{"compound": "sinoite (disilicon dinitride oxide)", "system": "aluminum replacing silicon (Al_Si), M_tot = 2 μ_B at q = +1, M_tot = 1 μ_B at q = 0", "method": "HSE06 + one-dimensional multiphonon theory", "remark": "the carrier changes its orbital on the way; from an extrapolated curve; near or past the s-wave limit, so it only shows fast capture; such values missed their lab check badly, and real capture can be far faster", "direct nonradiative multiphonon hole capture cross section at T = 300 K, initial charge state 0 [cm²]": 1.4e-16, "direct nonradiative multiphonon hole capture cross section at T = 150 K, initial charge state 0 [cm²]": 3.7e-17, "direct nonradiative multiphonon hole capture cross section at T = 450 K, initial charge state 0 [cm²]": 3.9e-16, "Cp (300 K, direct multiphonon capture, defect charge q = 0 before capture) [cm³/s]": 1.1e-09, "apparent activation energy Eσ for hole capture at charge 0, from the cross-section near 300 K [eV]": 0.07}
{"compound": "IGZO (InGaZnO4)", "space_group": "P2/m, No. 10", "system": "oxygen self-interstitial (O_i), no cation disorder, net spin moment per supercell 1 μB in charge state -1 and 0 μB in charge state -2", "method": "HSE06 + one-dimensional multiphonon theory", "remark": "one charge is never the lowest (negative U); such values missed their lab check badly, and real capture can be far faster", "direct NMP electron capture cross section, 300 K, charge state -1 [cm²]": 1.1e-18, "direct NMP electron capture cross section, 150 K, charge state -1 [cm²]": 2.1e-20, "direct NMP electron capture cross section, 450 K, charge state -1 [cm²]": 5.4e-18, "nonradiative electron capture coefficient at 300 K, direct multiphonon emission, for a center initially in charge state -1 [cm³/s]": 2.5e-11, "apparent activation energy for thermally activated electron capture, from σn(T) near 300 K, capture at charge -1 [eV]": 0.12}
{"compound": "B4 zinc(II) oxide", "system": "nitrogen interstitial defect (N_i), M_tot = 2 μ_B at q = +1, M_tot = 1 μ_B at q = 0", "method": "HSE06 + one-dimensional multiphonon theory", "remark": "other routes probably dominate; such values missed their lab check badly, and real capture can be far faster", "direct NMP electron capture cross section, 300 K, charge state +1 [cm²]": 2.4e-18, "direct NMP electron capture cross section, 150 K, charge state +1 [cm²]": 1.2e-18, "direct NMP electron capture cross section, 450 K, charge state +1 [cm²]": 3.4e-18, "nonradiative electron capture coefficient at 300 K, direct multiphonon emission, for a center initially in charge state +1 [cm³/s]": 5.7e-11, "apparent activation energy for thermally activated electron capture, from σn(T) near 300 K, capture at charge +1 [eV]": 0.03}
{"compound": "beta-Ga2O3", "space_group": "C2/m", "system": "vacancy of Ga, on the Ga site with 4 O neighbours at a mean 1.84 Å, net spin 2 μB at charge -1 and 1 μB at charge -2, in a metastable form at charge -2", "method": "r2SCAN + one-dimensional multiphonon theory with HSE06 coupling", "remark": "one charge is never the lowest (negative U); the carrier changes its orbital on the way; such values missed their lab check badly, and real capture can be far faster", "direct NMP electron capture cross section, 300 K, charge state -1 [cm²]": 1e-20}
{"compound": "diamond cubic silicon", "system": "sulfur–carbon complex (S_Si–C_i), M_tot = 1 μ_B at q = +1, M_tot = 0 μ_B at q = 0", "method": "HSE06 + one-dimensional multiphonon theory", "remark": "the same atoms are lower as another defect; from an extrapolated curve; such values missed their lab check badly, and real capture can be far faster", "direct nonradiative multiphonon hole capture cross section at T = 300 K, initial charge state 0 [cm²]": 1.7e-14, "direct nonradiative multiphonon hole capture cross section at T = 150 K, initial charge state 0 [cm²]": 2.3e-14, "direct nonradiative multiphonon hole capture cross section at T = 450 K, initial charge state 0 [cm²]": 1.3e-14, "Cp (300 K, direct multiphonon capture, defect charge q = 0 before capture) [cm³/s]": 2.6e-07, "apparent activation energy Eσ for hole capture at charge 0, from the cross-section near 300 K [eV]": -0.01}
{"compound": "alpha-Al2O3", "space_group": "R-3c", "system": "interstitial C, net spin 1 μB at charge +3 and 0 μB at charge +2", "method": "r2SCAN + one-dimensional multiphonon theory with HSE06 coupling", "remark": "the same atoms are lower as another defect; other routes probably dominate; such values missed their lab check badly, and real capture can be far faster", "direct NMP electron capture cross section, 300 K, charge state +3 [cm²]": 3.4e-24}
{"compound": "wurtzite gallium(III) nitride", "space_group": "P63mc, No. 186", "system": "manganese replacing gallium (Mn_Ga), M_tot = 2 μ_B at q = +2, M_tot = 3 μ_B at q = +1", "method": "HSE06 + one-dimensional multiphonon theory", "remark": "such values missed their lab check badly, and real capture can be far faster", "direct nonradiative multiphonon hole capture cross section at T = 300 K, initial charge state +1 [cm²]": 7.3e-17, "direct nonradiative multiphonon hole capture cross section at T = 150 K, initial charge state +1 [cm²]": 1.7e-17, "direct nonradiative multiphonon hole capture cross section at T = 450 K, initial charge state +1 [cm²]": 1.3e-16, "Cp (300 K, direct multiphonon capture, defect charge q = +1 before capture) [cm³/s]": 7.3e-10, "apparent activation energy Eσ for hole capture at charge +1, from the cross-section near 300 K [eV]": 0.04}
{"compound": "monoclinic hafnia", "space_group": "P21/c, No. 14", "system": "arsenic replacing oxygen (As_O), O site with Hf coordination number 3 and average bond distance 2.08 Å, supercell moment 1 μB for charge 0, 0 μB for charge -1", "method": "DD-r2SCAN + one-dimensional multiphonon theory with HSE06 coupling", "remark": "one charge is never the lowest (negative U); such values missed their lab check badly, and real capture can be far faster", "direct NMP electron capture cross section, 300 K, charge state 0 [cm²]": 6.1e-22}
{"compound": "4H-silicon carbide", "system": "carbon–silicon divacancy (V_C–V_Si), on the hexagonal site of Si and the quasi-cubic site of C, magnetic moment 2 μB at charge 0 and 1 μB at charge -1, metastable configuration at charge -1", "method": "r2SCAN + one-dimensional multiphonon theory with HSE06 coupling", "remark": "the spin is unsure; from an extrapolated curve; other routes probably dominate; such values missed their lab check badly, and real capture can be far faster", "direct NMP electron capture cross section, 300 K, charge state 0 [cm²]": 1.9e-18}
{"compound": "α-quartz silicon dioxide", "space_group": "P3221, No. 154", "system": "vacancy on the oxygen sublattice (V_O), M_tot = 1 μ_B at q = +1, M_tot = 0 μ_B at q = 0, metastable state at q = +1", "method": "r2SCAN + one-dimensional multiphonon theory with HSE06 coupling", "remark": "one charge is never the lowest (negative U); from an extrapolated curve; such values missed their lab check badly, and real capture can be far faster", "direct nonradiative multiphonon hole capture cross section at T = 300 K, initial charge state 0 [cm²]": 4.8e-17}
{"compound": "beta-Si3N4", "space_group": "P63/m", "system": "Hg on Si's site, net spin 1 μB at charge -1 and 0 μB at charge -2", "method": "HSE06 + one-dimensional multiphonon theory", "remark": "from an extrapolated curve; other routes probably dominate; such values missed their lab check badly, and real capture can be far faster", "direct nonradiative multiphonon hole capture cross section at T = 300 K, initial charge state -2 [cm²]": 1.7e-17, "direct nonradiative multiphonon hole capture cross section at T = 150 K, initial charge state -2 [cm²]": 2.5e-17, "direct nonradiative multiphonon hole capture cross section at T = 450 K, initial charge state -2 [cm²]": 1.9e-17, "Cp (300 K, direct multiphonon capture, defect charge q = -2 before capture) [cm³/s]": 2e-10, "apparent activation energy Eσ for hole capture at charge -2, from the cross-section near 300 K [eV]": 0.00}
{"compound": "zinc-blende SiGe", "system": "hydrogen interstitial defect (H_i), chemically ordered alloy, total spin moment of 0 μ_B in the +1 charge state and 1 μ_B in the 0 charge state, with the 0 state in a metastable geometry", "method": "HISS + one-dimensional multiphonon theory with HSE06 coupling", "remark": "one charge is never the lowest (negative U); from an extrapolated curve; other routes probably dominate; such values missed their lab check badly, and real capture can be far faster", "direct NMP electron capture cross section, 300 K, charge state +1 [cm²]": 1.9e-15}
{"compound": "m-zirconium dioxide", "system": "osmium replacing zirconium (Os_Zr), M_tot = 1 μ_B at q = -3, M_tot = 0 μ_B at q = -4, metastable state at q = -3", "method": "r2SCAN + one-dimensional multiphonon theory with HSE06 coupling", "remark": "one charge is never the lowest (negative U); the repulsion is overstated; such values missed their lab check badly, and real capture can be far faster", "direct NMP electron capture cross section, 300 K, charge state -3 [cm²]": 5.3e-20}
{"compound": "hexagonal La2O3", "space_group": "P-3m1", "system": "vacancy of O, on the O site with 6 La neighbours at a mean 2.73 Å, net spin 1 μB at charge +1 and 0 μB at charge 0", "method": "r2SCAN + one-dimensional multiphonon theory with HSE06 coupling", "remark": "other routes probably dominate; such values missed their lab check badly, and real capture can be far faster", "direct NMP electron capture cross section, 300 K, charge state +1 [cm²]": 1.1e-14}
{"compound": "wurtzite AlN", "space_group": "P63mc", "system": "Ru on Al's site, net spin 0 μB at charge +1 and 1 μB at charge 0", "method": "r2SCAN + one-dimensional multiphonon theory with HSE06 coupling", "remark": "other routes probably dominate; such values missed their lab check badly, and real capture can be far faster", "direct nonradiative multiphonon hole capture cross section at T = 300 K, initial charge state 0 [cm²]": 7.7e-24}
{"compound": "c-indium(III) oxide", "system": "beryllium replacing indium (Be_In), In site with O coordination number 6 and average bond distance 2.19 Å, supercell moment 1 μB for charge 0, 0 μB for charge -1", "method": "r2SCAN + one-dimensional multiphonon theory with HSE06 coupling", "remark": "the same atoms are lower as another defect; the host also self-traps holes; from an extrapolated curve; near or past the s-wave limit, so it only shows fast capture; such values missed their lab check badly, and real capture can be far faster", "direct nonradiative multiphonon hole capture cross section at T = 300 K, initial charge state -1 [cm²]": 1.5e-13}